Calculated properties

Within transition-state theory on optB88-vdW//r2SCAN+rVV10, the reaction C6H12BO3* + H* → C6H13BO3 at a full inhibitor layer of pinacolborane (bound by HBpin + H* → BC6H12O2* + H2; 2.8 per nm²) on amorphous SiO2 with 4.1 OH per nm² (1.45 nm² cell) (remark: r2SCAN+rVV10 missed its lab check on layers' densities and losses; one patch of a glass that a learned potential made; the loss may only thin the layer; the reference surface relaxed to a lower form; the slab has a lower form) is found to have a log10 of the net rate per site in s⁻¹, ignoring competing reactions (150 °C) of -7.6, a log10 of the net rate per site in s⁻¹, ignoring competing reactions (250 °C) of -3.2, a log10 of the net rate per site in s⁻¹, ignoring competing reactions (350 °C) of -0.6 and a log10 of the net rate per site in s⁻¹, ignoring competing reactions (450 °C) of 1.2. Within DFT-HSE06, O-site Cl in zirconium dioxide (Pca2₁) (substitutional 4a site bonded to 3 Zr and 1 O, mean bond length at the site 2.23 Å, atoms exchanged with the pure elemental phases) (remark: not checked against measurements) is found to have a formation energy with Fermi level in mid gap of 3.46 eV, a most stable charge with Fermi level in mid gap of 1 e, a formation energy with Fermi level at valence band top (charge +1) of 0.69 eV, a formation energy with Fermi level at valence band top (charge 0) of 5.66 eV and a formation energy with Fermi level at valence band top (charge -1) of 10.63 eV. ZnEt2 adsorbed on bare wurtzite ZnO(10-10) (adsorbed as the whole molecule, 0.54 per square nanometre) was studied in RPBE-D3//r2SCAN+rVV10 (remark: not checked against measurements; at best metastable, as a reacted form is lower in r2SCAN+rVV10), where its adsorption energy (negative if bound) equals -1.50 eV. A Zn atom (bonded to 5 O; 3.84 Å from the defect) at an O vacancy holding one H (charge -1; as H on metal; the missing O was bonded to 2 In and 2 Zn; nearest metals Zn at 1.7 Å, Zn at 1.9 Å, In at 2.7 Å, In at 2.7 Å and Ga at 3.2 Å) in amorphous InGaZnO₄ generated with a cooling rate of 270 K/ps was studied in HSE06 on r2SCAN geometries (remark: such values missed their lab check; a learned potential made the glass; metals trap two of the electrons, and in HSE06 such forms are almost never as stable as charge +1; includes a lasting rearrangement of the glass), where its quadrupole coupling C_Q of ⁶⁷Zn equals 18.9 MHz. Within optB88-vdW//rev-vdW-DF2, the dissociation of adsorbed Si₂H₆ into adsorbed SiH₃SiH₂ and H on (CH₃)₃CN-precovered Mo(110) (2.9 (CH₃)₃CN per nm²) (cell cross-section 1.75 nm^2) (remark: the same calculation in rev-vdW-DF2 missed its lab check on clean surfaces' barriers; the saddle is mainly another motion than the bond's breaking) is found to have an energy of the transition state relative to the gas-phase reactant of -0.18 eV. wurtzite Zn₀.₆₇Mg₀.₃₃O with yttrium substituted on 4.17% of cation sites and a compensating cation-vacancy concentration of 2.08% of cation sites (fully relaxed Zn₂₉Mg₁₆Y₂O₄₈ supercell, one special quasi-random structure) was studied in r2SCAN+rVV10 (remark: not checked against measurements), where its electromechanical coupling kt² equals 17.3 %. the gas-phase reaction Bi(NiPr2)3 → Bi(NiPr2)2 + NiPr2 was studied in PBE0-D3(BJ) (remark: not checked against measurements), where its bond dissociation enthalpy at 298 K equals 150.1 kJ/mol and its reaction entropy at 298 K and 1 bar equals 236 J/(mol K). Within optB88-vdW//rev-vdW-DF2, the reaction Al(CH2CHCH2)(C2H5)* → Al(C2H5)* + CH2CHCH2* on Al/Co-terminated CoAl(110) (remark: this method puts whole depositions too far uphill) is found to have a reaction energy (each species adsorbed separately) of -0.24 eV. Within r2SCAN ΔSCF on r2SCAN+rVV10 geometries, an O atom (in CO; bonded to C) of reacted Mo(CO)6 (split into C5MoO5 (on Co and Si) and CO (on Co)) on bare CoSi2(111), ending in a Si-Co-Si trilayer (coverage 0.91 per nm²) (remark: its lab check passed, but had no case like this; other products may be lower) is found to have a core-level O 1s binding energy (from the Fermi level, calibrated to one measured line) of 531.93 eV. Within transition-state theory on PBEsol, a lone rhodium adatom at a B step on Rh(111) whose edge has copper in every second site (remark: the same calculation in r2SCAN+rVV10 missed its lab check on barriers; the adatom is metastable, as it's lower once it enters or rearranges the surface; the added element's arrangement is assumed) is found to have a rate per path of hopping along the step's foot (25 °C) of 43 s⁻¹, a rate per path of hopping along the step's foot (100 °C) of 5800 s⁻¹, a rate per path of hopping along the step's foot (250 °C) of 1.6e+06 s⁻¹ and a rate per path of hopping along the step's foot (400 °C) of 3.5e+07 s⁻¹. Within HSE06-D3(BJ)//r2SCAN+rVV10, the reaction O-H* + SiH2(NEt2)2 → O-SiH2(NEt2)* + HNEt2 (first ligand exchange) on hydroxylated (0001) surface of α-Al₂O₃ with a bridging OH density of 15.3 nm⁻² (periodic surface cell, 1.37 nm²) (remark: r2SCAN+rVV10 missed its lab check on barriers) is found to have an activation barrier (from the adsorbed state) of 0.59 eV, a transition-state energy (relative to the separated reactants) of -0.31 eV, a reverse barrier (from the adsorbed products) of 1.20 eV and an overall barrier (largest rise from any state to a later one, desorption included) of 0.63 eV. Within DFT-r2SCAN, a surface Rh vacancy on Al/Rh-terminated RhAl(110) (CsCl structure) (without surface reconstruction) (remark: not checked against measurements) is found to have an effective formation energy (against the bulk, stoichiometric crystal at 300 °C) of 0.98 eV. Within harmonic transition-state theory on rev-vdW-DF2, the reaction Ru(C2H5)Cp(CO)* → Ru(C2H5)(Cp)* + CO* on Ru(10-11) (remark: this method missed its lab check on barriers; a bond is so stretched that an adsorbate may be little more than its pieces; the barrier may be far too high, as the path may not begin at the reactant's lowest pose; the path may not begin at the reactant's pose) is found to have a log10 of the forward rate constant in s⁻¹ (200 °C) of 3.3, a log10 of the forward rate constant in s⁻¹ (300 °C) of 4.9 and a log10 of the forward rate constant in s⁻¹ (400 °C) of 6.0. F-43m InP containing 7.3×10²⁰ cm⁻³ of Sn_In defects (3.7% of In sites) (regular array of uncharged dopant atoms, r2SCAN+rVV10-optimized cell of the undoped host, spin-orbit effects omitted) was studied in DFT-r2SCAN (remark: not checked against measurements; one dopant per cell can't show mixed charge states), where its number of free electrons per dopant equals 1. Within harmonic transition-state theory on rev-vdW-DF2, the Langmuir–Hinshelwood step acac(a) + NH₃(a) → Hacac(a) + NH₂(a) over Cu(111) (Hacac: acetylacetone (enol), acac: acetylacetonate) (remark: this method missed its lab check on barriers; a lower minimum lies just before the saddle) is found to have a log10 of the forward rate constant in s⁻¹ (200 °C, per site at unit coverages) of 4.5, a log10 of the forward rate constant in s⁻¹ (300 °C, per site at unit coverages) of 5.8 and a log10 of the forward rate constant in s⁻¹ (400 °C, per site at unit coverages) of 6.7. An O atom (bonded to 3 In and 1 Zn; 3.14 Å from the defect) at an O vacancy (charge 0; the missing O was bonded to 4 In; nearest metals In at 1.7 Å, In at 1.8 Å, In at 2.5 Å, Zn at 2.9 Å and In at 2.9 Å) in amorphous oxide of In and Zn in the atomic ratio 1:2 was studied in DFT-r2SCAN (remark: not checked against measurements; a learned potential made the glass; includes a lasting rearrangement of the glass; with the core hole its sign may differ), where its initial-state O 1s binding-energy shift (relative to its element's mean in the defect-free film) equals 0.15 eV and its initial-state O 1s binding-energy shift (relative to the same atom without the defect) equals -0.03 eV. Within LAK on r2SCAN geometries, an O atom (bonded to 1 In, 1 Ga and 2 Zn; 2.71 Å from the defect) at an O vacancy (charge +2; the missing O was bonded to 1 In and 2 Zn; nearest metals In at 2.1 Å, Zn at 2.3 Å, Zn at 3.0 Å, Ga at 3.3 Å and Zn at 3.4 Å) in amorphous In-Ga-Zn-O (In:Ga:Zn = 1:3:6) (remark: such values missed their lab check; a learned potential made the glass; the sign means little, as η is near 1) is found to have a quadrupole coupling C_Q of ¹⁷O of -2.15 MHz. Within rev-vdW-DF2, a 3-atom Cu cluster on Si(100)-(2×1), with one Cl on each dimer atom (unreacted with the surface) (remark: the same calculation in r2SCAN+rVV10 missed its lab check; an atom lies within the surface; rests on an intact structure that is metastable against reacting with the surface; the flat form isn't level) is found to have an energy of the heaped or upright form less the flat-lying form of 0.24 eV. Within ωB97M-V//ωB97X-D3(BJ), the gas-phase dissociative electron attachment e⁻ + MoO(Me-amd) → MoO + Me-amd⁻ (Me-amd: N,N'-dimethylacetamidinato) (remark: not checked against measurements) is found to have a thermochemical threshold energy at 0 K of 2.91 eV. Within r2SCAN+rVV10, Cl2 adsorbed on a free monolayer of MoS2, with one top S in 16 missing (coverage 0.72 per nm², reacted: split into Cl (unbound) and Cl (on Mo), 1 Cl-Cl bond opened) (remark: not checked against measurements; other products may be lower) is found to have a reactive adsorption energy from the gas (negative if exothermic) of -2.45 eV. Interstitial O in IrAl (Pm-3m) (most stable site, O next to 2 Al and 2 Ir, O taken from O2 gas) was studied in r2SCAN+rVV10 on rescaled r2SCAN geometries (remark: not checked against measurements; the real crystal is probably full of vacancies, unlike this ideal one), where its solution energy (without zero-point energy) equals 0.99 eV and its solution energy (with zero-point energy from r2SCAN) equals 1.05 eV. Within ωB97M-V//ωB97X-D3(BJ), gaseous SiF2Br (name: bromodifluorosilyl radical) is found to have a Si 3s share of the extra electron's orbital in the relaxed anion of 35 %, a Si 3p share of the extra electron's orbital in the relaxed anion of 26 %, a Br 4p share of the extra electron's orbital in the relaxed anion of 24 %, a F 2p share of the extra electron's orbital in the relaxed anion of 11 % and a root-mean-square radius of the extra electron's orbital in the relaxed anion of 2.0 Å. MoO2Cl2 adsorbed on a full inhibitor layer of benzenethiol (bound by PhSH + NH2* → C6H5S* + NH3; 3.4 per nm²) on amorphous Si3N4 with 4.3 NH2 and 4.3 NH per nm² (1.16 nm² cell, gas at 10 Pa) was studied in transition-state theory on ωB97M-V//r2SCAN+rVV10 (remark: not checked against measurements; one patch of a glass that a learned potential made; the slab has a lower form; with estimated vibrations), where its log10 of the equilibrium fractional coverage by the intact molecule, ignoring reactions (400 °C) equals -8.5. the NiSi(111) slab with one P atom substituted at the Ni site 4.0 Å below its Ni/Si-terminated surface (indexed with b < a < c) was studied in rev-vdW-DF2 (remark: this method missed its lab check on pure metals), where its substitution energy (P taken from gaseous PH3 minus 3/2 H2, Ni returned to ferromagnetic solid Ni) equals 2.26 eV. Within LAK on r2SCAN geometries, an O atom (bonded to 1 In, 1 Ga and 1 Zn; 3.85 Å from the defect) at interstitial H (charge +1; as a hydroxyl; nearest metals In at 2.3 Å, In at 2.6 Å, In at 2.7 Å, In at 2.7 Å and Ga at 3.0 Å) in amorphous In-Ga-Zn-O (In:Ga:Zn = 2:2:1) (remark: such values missed their lab check; a learned potential made the glass; includes a lasting rearrangement of the glass; the sign means little, as η is near 1) is found to have a quadrupole coupling C_Q of ¹⁷O of 2.48 MHz. A Si atom (in C3H9Si; bonded to 3 C, and to N of the surface) of reacted SiMe3Cl (split into C3H9Si (on N) and Cl (on Hf)) on amino-functionalized (001) facet of monoclinic-phase HfO₂, carrying 3.8 NH₂ bridges and 3.8 OH bridges per nm² (coverage = 0.95/nm2) was studied in HSE06 ΔSCF on r2SCAN+rVV10 geometries (remark: its lab check passed, but had no case like this; the surface is metastable, as it has a lower form; other products may be lower), where its core-level Si 2p3/2 binding energy (from the vacuum level of the adsorbate-free surface, calibrated to one measured line) equals 105.55 eV. Within RPBE, CH3F adsorbed on bare W(110) (coverage 0.88 per nm², intact) (remark: the same calculation in r2SCAN+rVV10 missed its lab check) is found to have an adsorption energy (negative if bound) of -0.03 eV. the gas-phase dissociative ionization e⁻ + ZnMe(OEt) → Zn(OEt)⁺ + CH3 + 2 e⁻ was studied in B2GP-PLYP-D3(BJ)//ωB97X-D3(BJ) (remark: not checked against measurements), where its thermochemical threshold energy at 0 K equals 11.31 eV. the gas-phase reaction CF2O → CFO + F was studied in RPBE//PBE0-D3(BJ), where its reaction enthalpy at 298 K equals 483.0 kJ/mol. An O atom (bonded to 1 In and 3 Zn; 3.00 Å from the defect) at an O vacancy holding one H (charge -1; as H on metal; the missing O was bonded to 4 Zn; nearest metals Zn at 1.8 Å, Zn at 1.9 Å, Zn at 2.4 Å, Zn at 2.6 Å and Zn at 3.2 Å) in amorphous In-Zn oxide (In:Zn = 1:5) was studied in DFT-r2SCAN (remark: such values missed their lab check; a learned potential made the glass; it may ionize in a larger cell; metals trap two of the electrons, and in HSE06 such forms are almost never as stable as charge +1), where its quadrupole coupling C_Q of ¹⁷O equals -1.08 MHz and its field-gradient asymmetry η equals 0.82. the aqueous cleavage of the In-O bond of In(OH)2(H2O)-OIn(OH)2(H2O) (a cluster model of In2O3) by HBr (3 further explicit waters, etchant at 1 mol/L, its parts already together, a path on which the metal first binds the new group) was studied in ωB97M-V/SMD//B3LYP-D4 (remark: this method missed its lab check; a structure keeps a stray imaginary mode; the metal has fewer neighbors than in many solids, so may react far more easily than its film; the metal may hold too few waters; ωB97M-V's barriers on metals are below measured ones; forms with a further bridge, which can be much lower, were left out), where its gas-phase electronic part of the Gibbs energy barrier at 25 °C equals 22.0 kJ/mol, its continuum solvation part of the Gibbs energy barrier at 25 °C equals 9.2 kJ/mol, its zero-point part of the Gibbs energy barrier at 25 °C equals -0.2 kJ/mol, its thermal enthalpy part of the Gibbs energy barrier at 25 °C equals -3.8 kJ/mol and its entropic (-TΔS) part of the Gibbs energy barrier at 25 °C equals 7.5 kJ/mol. Within DD-PBE0, N on O's site in amorphous In-Ga-Zn oxide (In:Ga:Zn = 1:1:4) (mean over sites) (remark: a learned potential made the glass; not checked against measurements, and a related check on crystals missed) is found to have a transition level below conduction band (+1/-1) of 1.19 eV and a transition level above valence band (+1/-1) of 2.08 eV.